{"formula": "HfSnS₃Se", "sg": "P3m1", "case": "+2.4% [1-100] uniaxial strain", "xc": "optB88-vdW", "harmonic mean of the directional hole effective masses [m0]": 0.318}
{"formula": "Sc₄In₃AlN₈", "sg": "Pm", "xc": "DFT (LDA)", "harmonic mean of the directional hole effective masses [m0]": 0.476}